Computed values

DFT-r2SCAN run on GaSb finished: formation energy = -0.23 eV/atom; vs experimental value: formation enthalpy -41.8 kJ/mol, or -0.217 eV/atom (298 K)
r²SCAN+rVV10 run on orthorhombic TlTeF5(101) surface (Pnma, no. 62) finished: surface formation energy = 0.23 J/m²
r²SCAN+rVV10 run on triclinic Ca35PtN12Te18 (P1, no. 1) finished: average volume per atom = 24.4 Å^3/atom
DFT-r2SCAN run on cubic Al4GeS4 (F-43m, no. 216) finished: K_0 = 33 GPa
DFT-r2SCAN run on tetragonal Sr3CdO (P4/mmm, no. 123) finished: elongation ratio of the Wulff shape = 1, flatness of the equilibrium crystal shape = 1, Wulff area fraction of the main facet family = 39 %, area-averaged γ of the equilibrium crystal shape (ECS) = 0.52 J/m², formation energy E_f of 5 nm NPs = -1.180 eV/atom, particle sphericity from the Wulff construction = 0.93
RPBE run on rock-salt LaSb(100) surface, slab: large finished: E_ads(Cl) from RPBE = -0.74 eV, E_ads(F) from RPBE = -0.87 eV, DFT-RPBE ΔΔE_ads(Cl − F) = 0.12 eV
r²SCAN+rVV10 run on monoclinic Sc3ZrO(201) surface (Cm, no. 8) finished: surface formation energy = 1.62 J/m²
DFT-r2SCAN run on hexagonal Ta3S4(21-30) surface (P63/m, no. 176) finished: surface formation energy = 0.93 J/m²
DFT-r2SCAN run on MAX-phase Hf2SnN(0001) surface finished: surface formation energy = 1.49 J/m²
DFT-r2SCAN run on rock-salt LaSe (Fm-3m), (100) surface finished: workfunction = 2.36 eV
DFT-r2SCAN run on monoclinic Ca3Ga2P4 (C2/c, no. 15) finished: density ρ = 3.18 g cm⁻³, E_hull (compound itself excluded from the hull) = -2 meV atom⁻¹, crystal binding energy relative to isolated atoms = 3.89 eV/atom; vs experimental value: density 3.174 g/cm³ (monoclinic, single crystal, 200 K, X-ray density)
r²SCAN+D4 run on rhombohedral SbAs (R3m, no. 160) finished: elongation ratio of the Wulff shape = 1, flatness of the equilibrium crystal shape = 1.75, Wulff area fraction of the main facet family = 58 %, area-averaged γ of the equilibrium crystal shape (ECS) = 0.40 J/m², formation energy E_f of 5 nm NPs = 0.086 eV/atom, particle sphericity from the Wulff construction = 0.83